Calculated properties

Ba$_{2}$B$_{4}$Se$_{13}$ in P2$_{1}$/c, #14 / r²SCAN / net magnetic moment μ: 0.00 μ_B/atom
Pd8InTe2 in P4mm / r²SCAN / net magnetic moment μ: 0.00 μ_B/atom
double perovskite NbLuBa$_{2}$O$_{6}$ / r²SCAN / net magnetic moment μ: 0.00 μ_B/atom
Al$_{2}$GaTi in P4/mmm, #123 / r²SCAN / net magnetic moment μ: 0.00 μ_B/atom